AlAuY in Pnma, #62, substitutional cadmium impurity at the gold site (CdAu), substitution level 1/8 by r2SCAN+SOC -> electronic density of states near the Fermi level (within about 0.4 eV) 0.457 states/eV per atom
GaInHf<sub>8</sub>C<sub>4</sub>Te<sub>2</sub> in Imm2, #44 by PBEsol -> formation enthalpy -0.84 eV per atom
Zr3Ti3GeSi2 in P-62m, (10-10) surface, 6.1 Å film by r2SCAN -> ⟨d<sub>NN</sub>⟩ 2.651 angstrom, film thickness measured between the outermost atomic centers 4.720 angstrom, shortest nearest-neighbor distance 2.571 angstrom
NiScMg, (001) film, thickness ≈ 8 Å, indices referred to the ordered cell, Cd substituted for the outermost Mg by LDA -> electronic density of states near the Fermi level (within about 0.2 eV) 0.894 states/eV per atom
GaAuSc in P6<sub>3</sub>/mmc, #194 by PET-OMat-S (machine-learned potential) -> cell volume per atom 18.5 Å3/atom
CdSe in Pmmn, #59, substitutional phosphorus impurity at the selenium site (PSe) (site 1 of 2), substitution level 1/12 by r2SCAN -> a 4.343 angstrom, b-axis lattice constant 13.46 angstrom, lattice constant c 6.351 angstrom, average of the 4 shortest interatomic distances from the doping site 2.499 angstrom, lattice volume change on a per-atom basis -1.484 %
Tl<sub>2</sub>CaBr<sub>4</sub>(100) in C2/m, #12, 12.2 Å thick film by PBEsol -> surface energy γ 0.08 J/m2
LiF<sub>2</sub>H in P6<sub>3</sub>/mmc, #194, neutral hydrogen self-interstitial (H<sub>i</sub>), 32 atoms per supercell by PBEsol (remark: doubtful: two programs disagree under PBEsol) -> largest single-site spin moment (m<sub>max</sub>) 0.370 μB
V$_2$MoCr in Fm-3m, Nb$_\text{Mo}$, 1 in 8 by PET-OMat-S (machine-learned potential) -> energy of substitution 0.56 eV
Ir<sub>8</sub>Mn in I4/mmm, #139, substitutional nickel impurity at the iridium site (NiIr) (next to 10 Ir and 2 Mn), substitution level 1/24 by r2SCAN -> energy of substitution 0.27 eV
TaMoW2B2 in Cmmm by PET-OMat-S (machine-learned potential) -> formation enthalpy -0.36 eV per atom
fluorite PuO<sub>2</sub> by PBEsol+U -> largest single-site spin moment (m<sub>max</sub>) 4.350 μB
NbLi<sub>2</sub>O<sub>3</sub>(010) in C2/m, #12, 13.2 Å thick film by r2SCAN -> electron affinity 3.01 eV
UOS in P4/nmm, #129, substitutional arsenic impurity at the sulfur site (AsS), substitution level 1/8 by PBEsol (remark: doubtful) -> electronic density of states near the Fermi level (within about 0.4 eV) 1.761 states/eV per atom, spin polarisation of the electronic states near the Fermi level 88.27 %
Hg<sub>4</sub>TeSO<sub>8</sub> in P2, #3, sheet, 2 layers thick by HSE06@PBE (remark: doubtful) -> ionization potential 9.00 eV
InCdRbCl<sub>6</sub> in P312, #149, neutral chlorine vacancy (VCl), 27 atoms per supercell by DD-RSH-CAM -> theoretical largest energy gap near the Fermi level 3.161 eV, theoretical HOMO-LUMO energy gap ΔE<sub>HL</sub> 3.125 eV, total spin moment m<sub>s</sub> of the cell 1 μB, largest single-site spin moment (m<sub>max</sub>) 0.442 μB